- In2AlN3 in Cmc21, No. 36: derived from HSE06 and from an estimate of the branch point (r2SCAN) shifted height of the branch point above the conduction-band bottom 0.141 eV
- monolayer GaS on Al(111): r2SCAN+rVV10 with HSE06 band edges (remark: this method failed a lab check: a barrier's change between two contacts, against spectra) electron barrier 0.626 eV, hole barrier 2.65 eV
- Ca(001)/bixbyite-structured Sc2O3(110): r2SCAN+rVV10 with HSE06 band edges electron barrier 0.975 eV
- ZrS2 monolayer supported on RuAl(110): r2SCAN+rVV10 (remark: the sheet didn't stay whole) unrelaxed work of separation 2.16 J/m², spacing 2.05 Å, work function of the contact 4.84 eV, change of vacuum level on adding the sheet 0.327 eV
- Cd2SeTe(001) with a TiN overlayer: r2SCAN with HSE06 band edges (remark: this method failed a lab check: a barrier's change between two contacts on one III–V crystal; this method failed a lab check: a barrier's change between two nitrides or other such compounds on Si or Ge) electron barrier 0.140 eV, hole barrier 0.957 eV
- R-3c Ti2O3(11-20) on Pm-3m LuPd(100): r2SCAN+rVV10 work of separation 2.50 J/m², shortest distance across 2.11 Å, contact potential 0.147 eV
- Ge/Si0.90625Sn0.09375 on a (110) Ge substrate: HSE06 + spin-orbit coupling electron barrier from the first layer into the second -0.357 eV, hole barrier from the first layer into the second 0.432 eV, computed first layer's gap 0.716 eV, computed second layer's gap 0.791 eV
- BAs(110) on a CuGaTe2(110) substrate: r2SCAN+rVV10 work of separation 0.852 J/m², shortest distance across 1.98 Å, interface dipole 0.738 eV
- Nb(100) on a Fe2O3(01-12) substrate: r2SCAN+rVV10 (remark: this method failed a lab check: work of separation) work of separation 3.51 J/m²
- Re(0001)/X2 oxyorthosilicate-structured Y2SiO5(001): r2SCAN+rVV10 with HSE06 band edges electron barrier 2.80 eV
- fcc iron: DFT (r2SCAN) density 7.64 g/cm³, energy above competing phases 102 meV/atom, cohesive energy 4.56 eV/atom, states at Fermi level 0.76 per eV per atom [experiment: density 7.65 g/cm³ (γ, fcc, high-temperature phase), cohesive energy 95.2 kcal/mol, or 4.13 eV per atom (γ, standard sublimation enthalpy)]
- BaMg2P2(0001)/Nb2O5(100) heterojunction: r2SCAN+rVV10 with HSE06 band edges valence offset (film less substrate) 3.32 eV, conduction offset (film less substrate) 0.972 eV
- CoPt(100)/Sc2Si2O7(110) interface: r2SCAN+rVV10 with HSE06 band edges (remark: this method failed a lab check: a barrier's change between two metals on one substrate) electron barrier 1.76 eV, hole barrier 4.63 eV
- TaSe3(10-1) on a Ta(110) substrate: r2SCAN+rVV10 work of separation 2.48 J/m², shortest distance across 2.46 Å, contact potential 0.260 eV
- BaSrTi2O6(110) [perovskite (100)] on a Bi2Al4O9(001) substrate, coincidence cell 2: r2SCAN+rVV10 work of separation 0.925 J/m², shortest distance across 2.00 Å, interface dipole 1.27 eV
- Si0.96875Ge0.03125/Si0.78125Ge0.21875 on a (001) Si substrate: HSE06 + spin-orbit coupling electron barrier from the first layer into the second 0.0564 eV, hole barrier from the first layer into the second -0.198 eV, computed first layer's gap 1.10 eV, computed second layer's gap 0.956 eV
- SiGe(110)/Si(110) heterojunction: r2SCAN+rVV10 with HSE06 band edges valence offset (film less substrate) 0.489 eV, conduction offset (film less substrate) 0.381 eV [experiment: the interface of Si with Si0.5Ge0.5: valence band offset 240 meV (Si0.5Ge0.5's edge is the higher, film, strained, on Si0.75Ge0.25 buffer, error 60 meV, in situ x-ray photoemission), conduction band offset 165 meV, or 0.165 eV (Si0.5Ge0.5's edge is the higher, film, strained superlattice, on Si0.75Ge0.25 buffer, thermally activated vertical transport)]
- BAsO4(100) on a BaSe(100) substrate: r2SCAN+rVV10 work of separation 0.365 J/m², shortest distance across 2.52 Å, interface dipole 1.62 eV
- BiOCl on PtSeS: r2SCAN+rVV10 with HSE06 band edges (remark: this method failed a lab check: barrier for holes) hole barrier from the lower sheet into the upper 1.52 eV
- Zr5Si3(10-10) on an YRh2(100) substrate: r2SCAN+rVV10 work of separation 3.75 J/m², shortest distance across 2.41 Å, contact potential 0.136 eV
- BaSnO3(100)/InP(100) heterojunction, coincidence cell 2: r2SCAN+rVV10 with HSE06 band edges valence offset (film less substrate) -2.05 eV, conduction offset (film less substrate) -0.849 eV
- Si(111) with a Pd overlayer: r2SCAN with HSE06 band edges electron barrier 0.625 eV, hole barrier 0.494 eV [experiment: Pd on Si: Schottky barrier for electrons 0.81 eV (300 K), Schottky barrier for holes 0.488 eV (p-type, I-V)]
- Hf2Ti2N3 in C2/m: DFT (PBEsol) net moment 0.00 μB per atom
- rhombohedral MoS2(0001)/BaMg2As2(10-11) heterojunction: r2SCAN+rVV10 with HSE06 band edges valence offset (film less substrate) -0.927 eV, conduction offset (film less substrate) -1.09 eV